Simulation summary

RPBE//r2SCAN+rVV10 predicts that a full inhibitor layer of ethanethiol (bound by EtSH → C2H5S* + ½ H2) on clean W(110) (lateral cell area 1.48 nm², 6.1 molecules per square nanometre) (remark: r2SCAN+rVV10 missed its lab check on layers' densities and losses; the full layer's count is a toss-up) has a mean reaction energy per molecule of -1.25 eV and a reaction energy for returning the most weakly bound molecule to the layer of -0.84 eV.

optB88-vdW//r2SCAN+rVV10 gives a full inhibitor layer of imidazole (bound by imidazole → C3H3N2* + ½ H2) on clean Mo(110) (lateral cell area 1.54 nm², 5.9 molecules per square nanometre) (remark: r2SCAN+rVV10 missed its lab check on layers' densities and losses) a mean reaction energy per molecule of -1.69 eV and a reaction energy for returning the most weakly bound molecule to the layer of -0.55 eV.

rev-vdW-DF2//r2SCAN+rVV10 predicts that a full inhibitor layer of acetylacetone (enol) (bound by Hacac → C5H7O2* + ½ H2) on clean Cu(111) (lateral cell area 1.48 nm², 2.7 molecules per square nanometre) (remark: r2SCAN+rVV10 missed its lab check on layers' densities and losses) has a mean reaction energy per molecule of -0.27 eV and a reaction energy for returning the most weakly bound molecule to the layer of -0.21 eV.

ωB97M-V//r2SCAN+rVV10 gives a full inhibitor layer of pyridine (bound by pyridine → pyridine*) on hydroxylated m-ZrO2(-111) with 4.5 bridging OH/nm² (lateral cell area 1.33 nm², 3.8 molecules per square nanometre) (remark: r2SCAN+rVV10 missed its lab check on layers' densities and losses; this layer may not form) a mean reaction energy per molecule of -1.27 eV and a reaction energy for returning the most weakly bound molecule to the layer of -1.18 eV.